Ba5Ti2N6 (space group P-1), holes by HSE06 + spin-orbit coupling -> Seebeck coefficient at 300 K (doping 1e+18 per cm³) 704 μV/K, Seebeck coefficient at 300 K (doping 1e+19 per cm³) 505 μV/K, Seebeck coefficient at 300 K (doping 1e+20 per cm³) 307 μV/K, Seebeck coefficient at 300 K (doping 1e+21 per cm³) 110 μV/K